Computed values

InAl$_5$As$_3$P$_3$ (space group No. 156) by DFT-PBEsol => m$_h$* (harmonic average over directions) 0.279 m₀
BaSe$_2$Mo$_2$O$_{11}$ (space group No. 36), +2.25% equibiaxial strain in (010) by optB88-vdW (remark: doubtful) => m$_h$* (harmonic average over directions) 5.801 m₀
ScBN$_2$ (space group No. 156) by MGGAC => m$_h$* (harmonic average over directions) 1.058 m₀
ordered Ga$_{0.875}$Al$_{0.125}$N (space group No. 8), external pressure of 6 GPa by DFT-PBEsol => m$_h$* (harmonic average over directions) 0.551 m₀